Computed values

BaFeO3 (R3m), neutral O monovacancy (V_{O}) | r2SCAN+U | vacancy-induced change in total magnetic moment: 0.00 μB